Computed values

| Formula | Symmetry | System | Functional | Remark | Interstitial B–vacancy binding energy without zero-point correction (positive = attractive) [eV] | E$_b$ of interstitial B to the vacancy (with ZPE, E$_b$ > 0 for attraction) [eV] |
|---|---|---|---|---|---|---|
| TiAlN2 | I41/amd | B trapped at a vacancy of N, B next to 3 Ti and 3 Al | r2SCAN | not checked against measurements | 6.20 | 6.21 |